Computed values

According to EAM (force field), TiPd in P4/nmm, tetragonal has an isotropic shear modulus μ (Hill approximation) of 28.38 GPa, a Young's modulus (Voigt–Reuss–Hill average) of 79.59 GPa, an elastic constant C11 of 140.0 GPa, an elastic constant C12 of 136.4 GPa, an elastic constant C13 of 131.4 GPa and an elastic constant C33 of 144.3 GPa.
According to r²SCAN, NbMo2O6 in P4_2/mnm, tetragonal (+3% (100) biaxial strain) (remark: doubtful) has an energy difference ΔE with respect to the unstrained lattice of 17.93 meV/atom.
According to N12, Ru5Ir in Cmmm, orthorhombic has an average volume per atom of 13.6 Å³ per atom.
At the r²SCAN level, CrPt7 in Fm-3m shows a bulk modulus B of 254 GPa.